| crystal | symmetry | case | theory | remark | result |
|---|---|---|---|---|---|
| Zr2GaSb3 | P-4m2, No. 115 | - | HISS+SOC | - | density of states within about 0.2 eV of the Fermi energy 0.279 states/eV per atom |
| La4SnSe3 | I4/mmm, No. 139 | +1.6% uniaxial strain along [100], other dimensions held | PBEsol | - | density of states within about 0.2 eV of the Fermi energy 0.463 states/eV per atom; energy relative to the unstrained structure 3.658 meV per atom; σ (uniaxial, tension positive) 2.409 GPa |
| ZrGaTl2 | I4/mmm, No. 139 | - | PBEsol | - | density of states within about 0.2 eV of the Fermi energy 0.339 states/eV per atom; average band velocity magnitude at EF 6.884 10⁵ m/s |
| NbPtSi | P63mc, No. 186 | - | r2SCAN+rVV10 | - | density of states within about 0.2 eV of the Fermi energy 0.645 states/eV per atom |
| Ca2Au | I4/mmm | - | optB88-vdW | doubtful | density of states within about 0.2 eV of the Fermi energy 0.726 states/eV per atom; average band velocity magnitude at EF 5.074 10⁵ m/s |
| Ti6ZnAs2 | P-62m | - | mBEEF | - | density of states within about 0.2 eV of the Fermi energy 0.686 states/eV per atom |
| Zr2NiAu | P4mm | - | PBEsol | - | density of states within about 0.2 eV of the Fermi energy 0.680 states/eV per atom; average band velocity magnitude at EF 3.734 10⁵ m/s; GH 54.05 GPa; Hill Young's modulus EH 143.5 GPa; C11 188.1 GPa; C12 107.0 GPa |
| inverse Heusler Fe2CoSi | F-43m | +0.75% biaxial strain in the (001) plane | r²SCAN | - | density of states within about 0.2 eV of the Fermi energy 0.532 states/eV per atom; average band velocity magnitude at EF 3.888 10⁵ m/s; near-EF spin polarization -13.05 %; max. atomic spin moment ms 2.832 μB; energy relative to the unstrained structure 0.968 meV per atom; mean in-plane stress σ∥ (positive = tensile) 1.676 GPa |
| LaScPt2Zn | I-4m2, No. 119 | +3% biaxial strain in the (001) plane | HSE06 | - | density of states within about 0.2 eV of the Fermi energy 0.561 states/eV per atom; energy relative to the unstrained structure 14.49 meV per atom; mean in-plane stress σ∥ (positive = tensile) 3.420 GPa |
| WNbC2 | R3m, No. 160 | - | r²SCAN | - | density of states within about 0.2 eV of the Fermi energy 0.348 states/eV per atom; average band velocity magnitude at EF 5.112 10⁵ m/s |
| TiRh2Al3 | P4/mmm, No. 123 | +1.5% biaxial strain in the (001) plane, other dimensions held | r2SCAN+rVV10 | - | density of states within about 0.2 eV of the Fermi energy 0.384 states/eV per atom; energy relative to the unstrained structure 7.558 meV per atom; mean in-plane stress σ∥ (positive = tensile) 5.601 GPa |
| ZrNiCuSi2 | I-4m2, No. 119 | - | PBEsol | - | density of states within about 0.2 eV of the Fermi energy 0.280 states/eV per atom; GH 90.85 GPa; Hill Young's modulus EH 232.2 GPa; C11 264.5 GPa; C12 111.4 GPa; C13 133.0 GPa |
| Ru3Al5 | Amm2 | on the lattice of Ag3Al5 | HSE06 | - | density of states within about 0.2 eV of the Fermi energy 0.483 states/eV per atom |
| In3NAs2 | P3m1, No. 156 | +3% uniaxial strain along [0001] | WC | - | density of states within about 0.2 eV of the Fermi energy 0.159 states/eV per atom |
| CaAg3Zn2 | P6/mmm, No. 191 | - | LDA | - | density of states within about 0.2 eV of the Fermi energy 0.336 states/eV per atom |
| NiPd3Co4 | C222 | - | optPBE-vdW | - | density of states within about 0.2 eV of the Fermi energy 1.193 states/eV per atom; near-EF spin polarization -74.21 %; max. atomic spin moment ms 1.872 μB |
| NiAuIn4 | P4/mmm, No. 123 | - | WC | - | density of states within about 0.2 eV of the Fermi energy 0.372 states/eV per atom |
| CaPd2PSb | I4mm | - | PBEsol | - | density of states within about 0.2 eV of the Fermi energy 0.368 states/eV per atom; GH 29.63 GPa; Hill Young's modulus EH 80.82 GPa; C11 143.3 GPa; C12 57.66 GPa; C13 87.30 GPa |
| ZrCdGa2 | P4/mmm, No. 123 | at 1.5 GPa | SG4 | - | density of states within about 0.2 eV of the Fermi energy 0.295 states/eV per atom; average band velocity magnitude at EF 7.669 10⁵ m/s |
| NbRh2Zn | I4/mmm, No. 139 | - | PBEsol | - | density of states within about 0.2 eV of the Fermi energy 0.381 states/eV per atom; average band velocity magnitude at EF 5.692 10⁵ m/s; GH 82.58 GPa; Hill Young's modulus EH 221.4 GPa; C11 289.6 GPa; C12 187.9 GPa |
| TiNbAlC | P-3m1, No. 164 | - | PBEsol | - | density of states within about 0.2 eV of the Fermi energy 0.302 states/eV per atom |
| VMoN | P4/nmm, No. 129 | - | HSE06 | - | density of states within about 0.2 eV of the Fermi energy 0.363 states/eV per atom |
| BaAg2Sn2 | I4/mmm | -0.75% biaxial strain in the (100) plane | HSE06 | - | density of states within about 0.2 eV of the Fermi energy 0.336 states/eV per atom; energy relative to the unstrained structure 1.006 meV per atom; mean in-plane stress σ∥ (positive = tensile) -0.802 GPa |
| BaAu2Ga2 | I4/mmm | +2.25% uniaxial strain along [001], other dimensions held | LDA | - | density of states within about 0.2 eV of the Fermi energy 0.571 states/eV per atom; energy relative to the unstrained structure 3.214 meV per atom; σ (uniaxial, tension positive) 2.028 GPa |